Q: What does r2SCAN+rVV10 give for AlSb2Se2Cl4 (P-1)?
A: The bulk elastic modulus is 14 GPa.

Q: What does r2SCAN give for rhombohedral Sc$_{4}$AgAuGa$_{2}$ (R-3m)?
A: The L* value is 73, the CIELAB a* is -1, the b* value is 1 and the colour coordinate C* (CIELAB) is 2.

Q: What does r2SCAN give for monoclinic SrEu$_{2}$UO$_{6}$ (P2$_{1}$/c)?
A: The plasma frequency is 0.27 eV, the rms band velocity at the Fermi level is 0.17 ×10⁵ m/s, the ρ·λ is 126 ×10⁻¹⁶ Ω m², the smallest principal plasma frequency is 0.18 eV, the maximum plasma frequency is 0.30 eV and the resistivity–mean free path product along the best axis is 93.2 ×10⁻¹⁶ Ω m².

Q: What does r2SCAN+U+rVV10 give for monoclinic Ni(SO$_{4}$)$_{2}$ (C2/m)?
A: The avg. Bader charge (Ni) is 1.56 e, the avg. Bader charge (S) is 4.00 e and the avg. Bader charge (O) is -1.19 e.

Task: estimate the r2SCAN result for monoclinic AgCrZrS$_{4}$ (P2/m).
Answer: antiferromagnetic transition temperature 63 K, mean-field ordering temperature 113 K, paramagnetic Curie temperature θ$_{p}$ 46 K, spin wave (SW) bandwidth W$_{SW}$ 37 meV, fastest spin-wave speed 4.8 km/s and minimum magnon velocity v$_{min}$ 2.6 km/s

Task: estimate the r2SCAN result for OsRbCs2O4 (C2).
Answer: net magnetization 0.1 μB/atom

Q: What does HSE06 give for monoclinic Pd$_{3}$Au$_{2}$In$_{2}$ (C2/m)?
A: The theoretical energy gap is 0.0 eV.

Q: What does r2SCAN+rVV10 give for orthorhombic C$_{2}$H$_{8}$N$_{2}$S$_{2}$Zn$_{2}$ (Pbca)?
A: The number of electrons in occupied 2p states per C atom is 2.9, the barycentre of the filled part of the C 2p band referenced to the valence band edge E$_{v}$ is -6.15 eV, the number of electrons in occupied 3p states per S atom is 5.2 and the barycentre of the filled part of the S 3p band referenced to the valence band edge E$_{v}$ is -1.65 eV.

Q: What does r2SCAN give for orthorhombic Sr$_{2}$GaSi$_{3}$ (Pmm2)?
A: The spectral position of the reflectivity minimum is 610 nm and the reflectance at the dip is 24 %.

Task: estimate the r2SCAN result for monoclinic Ni$_{2}$Rh$_{3}$Pt$_{4}$ (C2/m).
Answer: bulk elastic modulus 240 GPa

Q: What does r2SCAN+U give for rosiaite-type manganese antimonate?
A: The bulk-to-shear modulus ratio is 2.17, the longitudinal sound velocity v$_{L}$ is 5.94 km/s, the S-wave velocity V$_{S}$ is 3.17 km/s, the average acoustic velocity is 3.54 km/s, the θ$_{Debye}$ is 458 K and the theoretical minimum κ$_{L}$ is 1.3 W/(m·K).

Q: What does r2SCAN+U give for K2Cr3Cl2F6 (P21/c)?
A: The number of electrons in occupied 3p states per K atom is 6.0, the barycentre of the filled part of the K 3p band referenced to the valence band edge E$_{v}$ is -13.67 eV, the number of electrons in occupied 3d states per Cr atom is 4.3, the barycentre of the filled part of the Cr 3d band referenced to the valence band edge E$_{v}$ is -1.73 eV, the number of electrons in occupied 3p states per Cl atom is 5.7 and the barycentre of the filled part of the Cl 3p band referenced to the valence band edge E$_{v}$ is -3.23 eV.

Task: estimate the r2SCAN result for tetragonal MgZr$_{2}$Al (P4/mmm).
Answer: modulus of elasticity in shear 38.5 GPa, modulus of elasticity 99.7 GPa, Poisson's ratio 0.30, crystal density 4.65 g/cm3, K 81.4 GPa and elastic anisotropy index Aᵁ 2.3

Q: What does r2SCAN give for L12 Pd$_{3}$Au (Pm-3m)?
A: The bare Drude plasma energy is 6.28 eV, the localized surface plasmon resonance quality factor −ε$_{1}$/ε$_{2}$ at 633 nm is 0.65, the opaque-surface solar absorptance α$_{sol}$ is 29 %, the luminous transmittance T$_{lum}$ for a 10 nm thin film is 26 % and the mean interband ε″ (800–2500 nm) is 35.

Task: estimate the r2SCAN+rVV10 result for monoclinic LaSc$_{5}$Sb$_{6}$ (C2/m).
Answer: occupied Sb 5s band centre relative to E$_{F}$ -9.16 eV, number of electrons in occupied 5p states per Sb atom 4.0 and occupied Sb 5p band centre relative to E$_{F}$ -2.35 eV

Q: What does r2SCAN give for YZnGe (P63/mmc)?
A: The bulk elastic modulus is 85 GPa.

Task: estimate the r2SCAN result for monoclinic Ba$_{5}$RhIn (C2/c) (remark: elastically unstable).
Answer: crystal density 4.45 g/cm3

Q: What does r2SCAN give for Gd3CoAl3Ge2 (P-62m)?
A: The bulk elastic modulus is 91 GPa.

Task: estimate the r2SCAN+U+rVV10 result for rhombohedral KNa$_{2}$VBr$_{6}$ (R3).
Answer: electron effective mass for density of states calculations 3.2 m0, effective conduction band density of states (300 K) 1.4e+20 cm^-3, energy separation to the next conduction band of the same spin 1.32 eV, E$_{CBM}$(opposite spin) − E$_{CBM}$ 1.26 eV, effective mass of a hole (m*$_{h}$) 7.0 m0 and valence band DOS mass 8.2 m0

Q: What does r2SCAN+rVV10 give for monoclinic C$_{4}$H$_{4}$Li$_{2}$O$_{6}$ (lithium tartrate) (C2)?
A: The number of electrons in occupied 1s states per H atom is 0.5, the barycentre of the filled part of the H 1s band referenced to the valence band edge E$_{v}$ is -5.83 eV, the number of electrons in occupied 2p states per C atom is 2.2, the barycentre of the filled part of the C 2p band referenced to the valence band edge E$_{v}$ is -5.72 eV, the number of electrons in occupied 2p states per O atom is 4.8 and the barycentre of the filled part of the O 2p band referenced to the valence band edge E$_{v}$ is -3.34 eV.

Q: What does r2SCAN+rVV10 give for monoclinic C$_{10}$H$_{16}$Cl$_{2}$N$_{4}$ (C2/c)?
A: The ΔH$_{f}$ is -0.2 eV atom⁻¹.

Task: estimate the r2SCAN result for orthorhombic LaNi$_{2}$Zn$_{10}$ (Fmmm).
Answer: number of electrons in occupied 5d states per La atom 3.3, occupied La 5d band centre relative to E$_{F}$ -2.25 eV, number of electrons in occupied 4f states per La atom 0.2, occupied La 4f band centre relative to E$_{F}$ -1.89 eV, number of electrons in occupied 3d states per Ni atom 9.0 and occupied Ni 3d band centre relative to E$_{F}$ -1.72 eV

Q: What does r2SCAN give for orthorhombic RuCuZnAl (Pmmm)?
A: The average QTAIM atomic volume of Ru is 20.5 Å^3, the average QTAIM atomic volume of Cu is 13.7 Å^3, the average QTAIM atomic volume of Zn is 11.4 Å^3 and the average QTAIM atomic volume of Al is 6.2 Å^3.

Q: What does r2SCAN give for monoclinic SrHg$_{2}$Sn$_{2}$ (C2/m)?
A: The number of electrons in occupied 5d states per Hg atom is 9.9, the occupied Hg 5d band centre relative to E$_{F}$ is -7.77 eV, the number of electrons in occupied 5s states per Sn atom is 1.7, the occupied Sn 5s band centre relative to E$_{F}$ is -7.51 eV, the number of electrons in occupied 5p states per Sn atom is 3.5 and the occupied Sn 5p band centre relative to E$_{F}$ is -2.67 eV.